Rb2K3TcO6 (space group C2/m) / r2SCAN meta-GGA / mean atomic volume: 17.2 Å^3/atom
ZnCuRbS2 (space group Cmme, No. 67) / HSE06 hybrid DFT / calculated VBM–CBM gap: 3.36 eV
Tm2Cu(SO4)2(TeO3)2 (space group P-1) / r2SCAN meta-GGA / elastic constant C44: 38.8 GPa / elastic constant C55: 53.5 GPa / elastic constant C66: 33.5 GPa / elastic constant C14: 6.4 GPa / elastic constant C15: 2.0 GPa / elastic constant C16: 10.7 GPa
InHf6Mg (space group P4/mmm, No. 123) / r2SCAN meta-GGA / enthalpy of formation: -0.04 eV atom⁻¹
C11H13NO3S (space group P-1) / r²SCAN+rVV10 / calculated direct band gap: 2.80 eV
GaLiSeS (space group Cc, No. 9) / r2SCAN meta-GGA / effective hole mass along the crystallographic c axis: 0.45 m_e / b-axis hole effective mass: 1.2 m_e / m_h* normal to the bc plane: 2.6 m_e
C7H6AuCl3N2 (space group Cc) / HSE06 hybrid DFT / calculated VBM–CBM gap: 2.61 eV
phosphenic fluoride (space group P212121, No. 19) / r²SCAN+rVV10 / average Bader volume of P: 2.9 Å³ / average Bader volume of O: 16.0 Å³ / average Bader volume of F: 13.6 Å³
AlIn2Mg6 (space group P-62m, No. 189) / r2SCAN meta-GGA / magnitude of e²qQ/h at the Al site: 6.92 MHz / highest Al NQR frequency: 2.08 MHz
α-hafnium oxide phosphate / r2SCAN meta-GGA / valence-band separation E_v1 − E_v2: 0.00 eV
Pd4Ge (space group Cmmm, No. 65) / r2SCAN meta-GGA / elastic constant C44: 46.9 GPa / elastic constant C55: 75.0 GPa / elastic constant C66: 55.1 GPa
ZnCuNi3La (space group P2/m, No. 10) / r2SCAN meta-GGA / La 5d PDOS at E_F (states/eV/La atom): 0.44 / La 4f PDOS at E_F (states/eV/La atom): 0.035 / Ni 3d PDOS at E_F (states/eV/Ni atom): 0.30 / Cu 3d PDOS at E_F (states/eV/Cu atom): 0.063 / Zn 3d PDOS at E_F (states/eV/Zn atom): 0.009